r2SCAN+rVV10 predicts that Sr in place of Hf paired with a vacancy of O at the 180° domain wall on (100) in polar orthorhombic (Pca21) Hf0.5Zr0.5O2 (with the tetragonal pattern reversed and the polar layers in register, cations ordered in planes that alternate along c, charge 0, defect at (0, 0, 0) and (0.25, -0.25, 0.25) of the non-polar parent's cell, 3-fold O site, one defect per 51 Å² of wall) has a shortest bond length of Sr at its most favourable position at the domain wall of 2.25 Å, a Bader charge on Sr at the lowest-energy domain-wall site of 1.58 e, a minimum Sr bond length in the lower-energy domain of 2.23 Å and a Bader charge on Sr in the energetically favored domain of 1.57 e.